Simulation summary

| compound | symmetry | case | method | remark | result |
|---|---|---|---|---|---|
| zinc-blende InP | F-43m | As on In's site, net spin 1 μB at charge +1 and 0 μB at charge 0 | r²SCAN + one-dimensional multiphonon theory with HSE06 coupling | such values missed their lab check badly, and real capture can be far faster | direct non-radiative multiphonon capture cross-section for electrons at 300 K, defect initially in charge state +1 4.3e-14 cm² |
| Si(001)–Si4O5N2 interface | - | interstitial O (charge 0; 0.5 Å into the Si from the interface; nearest its centre are O at 0.0 Å, Si at 1.6 Å and Si at 1.7 Å) in a stack | PBEsol on HSE06 geometries | atoms' shifts narrowly missed their lab check; one small model of the interface | initial-state Si 2p BE with the defect minus that without it, for one atom 1.6 Å from the defect center 0.18 eV; initial-state Si 2p BE with the defect minus that without it, for one atom 1.7 Å from the defect center 0.38 eV; initial-state O 1s BE with the defect minus that without it, for one atom 2.5 Å from the defect center 0.01 eV; defect-induced ΔE_B(O 1s) (initial state, averaged over 2 atoms 2.7 Å from the defect center) 0.03 eV; initial-state N 1s BE with the defect minus that without it, for one atom 2.8 Å from the defect center 0.14 eV; initial-state Si 2p BE with the defect minus that without it, for one atom 2.9 Å from the defect center -0.11 eV |
| thermal ALD of CuAl2 on Al/Cu-terminated θ-CuAl2(101) from [Cu(Me-amd)]2, then Al(CH3CH(CH2)CH3)3 | - | doses: 10 Pa for 2 s then 100 Pa for 10 s, with 5 s purges, Me-amd: N,N'-dimethylacetamidinate | a mean-field microkinetic model on optB88-vdW//rev-vdW-DF2 (worse than guessing on published processes) | this model missed its lab check; growth from the precursor alone may be false; the precursor already loosens a ligand as it lands; the model has no sink for the precursor's carbon, so any that stays limits growth; saturation is unsure, as dense layers rebuild the surface; no growth of CuAl2, with solid C favoured; that may be false, as this functional puts deposition too far uphill; the co-reactant alone keeps depositing its own metal; a gap in growth may be false, as a full layer can jam in the model | net growth per cycle of aluminum at a deposition temperature of 200 °C 0.00 atoms/nm²; net growth per cycle of copper at a deposition temperature of 200 °C 0.00 atoms/nm²; net growth per cycle of aluminum at a deposition temperature of 300 °C 0.00 atoms/nm²; net growth per cycle of copper at a deposition temperature of 300 °C 0.00 atoms/nm² |
| clean C54 TiSi2(001) surface | - | surface Ti atom (bonded to 8 Si, and to Al of the adsorbate; level with the adsorbate-free surface's top heavy atom) beside reacted AlHMe2 (split into C2H6Al (on Si and Ti) and H (on Si and Ti)), surface coverage 0.64 nm⁻² | r²SCAN on r²SCAN+rVV10 geometries | the thin slab distorts; the surface is metastable, as it has a lower form; other products may be lower | net Bader charge of the titanium atom in the ground state 1.27 e; QTAIM charge of Ti in the presence of the core hole, including the hole's charge 0.87 e |
| hydroxylated (101) face of α-cristobalite SiO2 with 4.9 OH nm⁻² present as single silanols | - | band of the bend of CH bonded to two C and Ir (the 4th highest in wavenumber of 8 such; one mode per cell) at the reacting site after the step O-H* + Ir(EtCp)(cod) → O-Ir(cod)* + EtCpH (cod = 1,5-cyclooctadiene), slab model with a cell area of 1.6 nm² | rev-vdW-DF2 | not checked against measurements; the product may have lower forms | I_IR per cell (E ⊥ surface) 7.8 km/mol |
| a free-standing (010) film of 6 cation layers cut from polar orthorhombic (Pca21) HfO2 | - | polar axis c, with 2 × (O replaced by 2 F) on each face per 26 Å² cell | HSE06 on r²SCAN+rVV10 geometries | not checked against measurements; it may have no barrier to the lower form; only metastable | E_surf (mean of both faces, relative to the crystal and free HF and H2O at 0 K) -1.03 J m-2; E − E_ref (ref.: bulk monoclinic P21/c with isolated HF and H2O at 0 K) -210.8 meV per cation; absolute electrostatic potential energy difference between the vacuum regions on either side of the slab 0.00 eV |
| CFO/Ir(100) | - | - | rev-vdW-DF2 | - | smallest bond length between O of the adsorbate and Ir of the surface 2.15 Å; smallest bond length between C of the adsorbate and Ir of the surface 1.97 Å; O-C bond length of the adsorbed species 1.25 Å; C-F bond length of the adsorbed species 1.34 Å |
| H_i in the interfacial region of SiO2 on Si(110) | - | d = 3.0 Å from interface 2 into a-SiO2, bonding: 1 O (q = +1), 1 Si (q = -1) | TASK | one site in one model; one charge is only metastable; its rebonding leaves an atom further out short of a bond; the H stays a proton, with its electrons on the stack's own atoms; the same calculation in HSE06 missed its lab check | thermodynamic transition level ε(+1/0) relative to the Si valence band maximum 1.06 eV |
| clean (0001) surface of β-Si3N4 | - | C atom (bonded to 2 F and C, and to Si of the surface) of intact adsorbed hexafluorobutadiene, surface coverage 0.67 nm⁻² | PBEsol ΔSCF on r²SCAN+rVV10 geometries | not checked against measurements; the surface is metastable, as it has a lower form; at best metastable, as a reacted form is lower | C 1s binding energy minus that of C bonded to 2 F and C in gaseous C4F6 -1.76 eV |
| bixbyite indium sesquioxide | Ia-3, no. 206 | Al substitutional on In next to an Al substitutional on In, charge +1, spin 1/2, on the In site with 6 O at a mean 2.18 Å and the In site with 6 O at a mean 2.19 Å, about C1 symmetry, nucleus: In with 6 O at 2.17 to 2.22 Å, 3.88 Å from the atom with the most spin | r²SCAN on HSE06 geometries | - | NQCC of ¹¹⁵In 165 MHz; site spin magnetisation (Voronoi-cell integration) 0.001 electrons |
| pristine (110) surface of rutile TiO2 | - | ordered monolayer of the carboxylic acid C7H5F9O2 (R-COOH → RCOO* + H*, R = 1H,1H,2H,2H-perfluorohexyl, H* on a surface anion), 2.61 × 10¹⁴ molecules/cm², 1 per cell | rev-vdW-DF2 | this kind of calculation missed its lab check; sensitive to the slab's thickness; such changes were mostly too negative | ΔWF upon coating (vacuum-level offset, band bending not included) -0.25 eV |
| dimerized Si(100) (2×1) with a monolayer of H, one on each dimer atom | - | C atom (in C11H21O2; bonded to 4 C; one of 2 alike) of reacted 2,2,6,6-tetramethyl-3,5-heptanedione (enol) (turned into C11H21O2 (with H from the slab, on Si)), surface coverage 0.42 nm⁻² | HSE06 ΔSCF on r²SCAN+rVV10 geometries | not checked against measurements; other products may be lower | core-level C 1s binding-energy shift (relative to C bonded to 4 C in gaseous Hthd, a mean over 2 such atoms) -1.36 eV |
| amorphous In-Zn-O with In:Zn = 1:2 | - | O atom (bonded to 1 In and 3 Zn; 2.83 Å from the defect) at interstitial H (charge -1; as a hydroxyl; nearest metals Zn at 2.2 Å, Zn at 2.2 Å, Zn at 2.6 Å, In at 2.7 Å and In at 2.9 Å) | r2SCAN | not checked against measurements; a learned potential made the glass; it may ionize in a larger cell; metals trap two of the electrons, and in HSE06 such forms are almost never as stable as charge +1; without the cell's charged background, about 0.2 eV higher per unit of positive charge; with the core hole its sign may differ | O 1s binding energy shift in the initial-state approximation, relative to the O mean in the pristine film 0.46 eV; defect-induced initial-state shift in the O 1s binding energy of the same atom 0.06 eV |
| the reaction SiHCl3* → SiHCl2* + Cl* on Ni/Si-terminated NiSi(111) precovered with 6.9 Cl per nm² | - | 1.16 nm² cell | harmonic transition-state theory on rev-vdW-DF2 | this method missed its lab check on clean surfaces' barriers; the layer rearranges into a higher form than its reference, and a lower one may exist | lg(k_fwd/s⁻¹) at 200 °C -9.3; lg(k_fwd/s⁻¹) at 300 °C -5.7; lg(k_fwd/s⁻¹) at 400 °C -3.1; 300 °C reverse rate constant per site at unit coverages, log10(k/s⁻¹) -1.9; decadic logarithm of the reactive sticking coefficient at 300 °C in the absence of blocking by the layer -18.7 |
| thermal ALD of copper films on the Cu(111) substrate by sequential exposures to [Cu(acac)2] and H2O | - | doses: 10 Pa for 2 s then 100 Pa for 10 s, with 5 s purges, acac: acetylacetonate | a mean-field microkinetic model on RPBE//rev-vdW-DF2 (worse than guessing on published processes) | this model missed its lab check; the precursor already loosens a ligand as it lands; the model has no sink for the precursor's carbon, so any that stays limits growth; saturation is unsure, as dense layers rebuild the surface; no growth of Cu; that may be false, as this functional puts deposition too far uphill | net growth per cycle of copper at a deposition temperature of 100 °C 0.00 atoms/nm²; net growth per cycle of copper at a deposition temperature of 200 °C 0.00 atoms/nm²; net growth per cycle of copper at a deposition temperature of 300 °C 0.00 atoms/nm²; net growth per cycle of copper at a deposition temperature of 400 °C 0.00 atoms/nm² |
| gas-phase ligand-exchange reaction Ir(CH2CHCH2)(CO)3 + SiH3N(CH3)2 → Ir(N(CH3)2)(CO)3 + SiH3CH2CHCH2 | - | - | transition-state theory with Eckart tunneling on PW6B95-D3(BJ)//ωB97X-D3(BJ) | not checked against measurements; a far lower saddle may exist | log10 rate constant (cm3 molecule-1 s-1, 100 °C, high-P limit) -33.7; log10 rate constant (cm3 molecule-1 s-1, 200 °C, high-P limit) -30.2; log10 rate constant (cm3 molecule-1 s-1, 300 °C, high-P limit) -27.9; log10 rate constant (cm3 molecule-1 s-1, 400 °C, high-P limit) -26.2 |
| β-Ga2O3(010), bare and reconstructed | - | recoil ejection of Ga from the surface, θ = 25° from the outward normal, φ random over open azimuths, Ga with 4 Ga-O surface bonds sitting 0.29 Å beneath the highest atom, 1.37 nm² cell, T = 0 K | r2SCAN | - | mean d_Ga-O to the surface prior to the kick 1.88 Å; atoms-in-molecules (AIM) charge on the kicked Ga before the impulse 1.83 e; mean Bader charge ⟨q_O⟩ of its bonding partners before the recoil -1.23 e |
| rhenium | P6_3/mmc, no. 194 | C hopping between interstitial positions | RPBE on rescaled r²SCAN geometries | the same calculation in r2SCAN missed its lab check on diffusivities | energy barrier to diffusion parallel to the (001) plane uncorrected for zero-point vibrations 2.39 eV; diffusion barrier in the (001) plane with r2SCAN zero-point correction 2.35 eV |
| gas-phase protolysis TiCpCl3 + N2H4 → Ti(NH2NH)Cl3 + CpH | - | - | transition-state theory with Eckart tunneling on ωB97M-V//ωB97X-D3(BJ) | this method missed its lab check on rates | log10(k_∞/k_coll) at 100 °C -19.8; log10(k_∞/k_coll) at 200 °C -17.1; log10(k_∞/k_coll) at 300 °C -15.2; log10(k_∞/k_coll) at 400 °C -13.9 |
| TS for the homogeneous vapor-phase exchange of ligands that converts MoOF4 and SiH2I2 into MoOF3I and SiH2FI | - | singlet reaction channel | ωB97X-D3(BJ) | - | magnitude of the imaginary vibrational frequency 73 cm^-1; Hirshfeld group charge Q of the atoms originating from the first reactant -0.11 e |
| Mg/Si co-substituted wurtzite Al0.67Sc0.33N with cation-site fractions of 2.08% Mg and 2.08% Si | - | zero stress, one Al30Sc16SiMgN48 special quasirandom structure (SQS) | HSE06 | the same calculation in r2SCAN+rVV10 missed its lab check | ε_∞ perpendicular to c 4.73; optical dielectric constant along the c-axis 4.96 |
| SiBCN (amorphous, 8 at% H, model formula Si28B24N54C8H10) | - | reaction B-N + CH3OH → B-OCH3 + H-N of one molecule with one B-N bond, reaction at one typical bond 1.51 Å long, with 2 N and 1 C around the attacked boron and 1 B and 2 Si around the outgoing nitrogen, whose remaining bonds lie 124° and 140° from the reacting bond | transition-state theory on r²SCAN+rVV10 | not checked against measurements; the glass is a bond-switching model; this glass's gap and easiest reactions may be those of defects; may be several orders of magnitude too high; the attacked bond doesn't fully break; no tunnelling or back reaction | log₁₀ of the elementary-step rate constant in s⁻¹ once the molecule has reached the bond, at 25 °C -33.1; log₁₀ k_eff (effective rate per bond in s⁻¹, equilibrium with 1 bar gas, 25 °C) -33.1 |
| hydroxylated wurtzite ZnO(10-10), with 3.0 terminal OH, 3.0 bridging OH and 3.0 H2O per nm² | - | etch step *Zn + *OH + HI(g) → *Zn-I + H2O(g) (HI turning OH into H2O), 1.34 nm² cell | HSE06-D3(BJ)//r²SCAN+rVV10 | - | theoretical pre-reaction bandgap of the thin slab with surface states 3.11 eV; vacuum-referenced highest occupied eigenvalue of the slab prior to the step -6.80 eV; E_LUMO (slab, before reaction, vs. vacuum) -3.69 eV; theoretical thin-slab band gap including surface states after the reaction step and removal of any gaseous product 3.10 eV; slab HOMO energy vs. vacuum after reaction, with any gas-phase product removed -7.15 eV; E_LUMO − E_vac of the slab (after the step, any gaseous product desorbed) -4.05 eV |
| amorphous In-Ga-Zn oxide (In:Ga:Zn = 1:3:2) | - | metal atom (of those within 4 Å) whose 1s level changes most at an O vacancy (charge +2) | HSE06 ΔSCF on r²SCAN geometries | not checked against measurements; a learned potential made the glass; without the cell's charged background, about 0.2 eV higher per unit of positive charge; some sites include a lasting rearrangement of the glass | average Zn 2p chemical shift at 13 zinc sites from the mean zinc binding energy in the defect-free film 0.34 eV; lower end of the range of Zn 2p binding-energy shifts ΔE_b at 13 Zn sites (zero at the Zn mean of the film without defects) -0.57 eV; Zn 2p core-level binding energy shift relative to the Zn average in the defect-free film (maximum over 13 sites where the atom is Zn) 1.27 eV; average Zn 2p binding energy shift of the 4 Zn atoms coordinated by 3 O, with respect to the Zn average in the defect-free film 0.83 eV; average Zn 2p binding energy shift of the 7 Zn atoms coordinated by 4 O, with respect to the Zn average in the defect-free film 0.05 eV |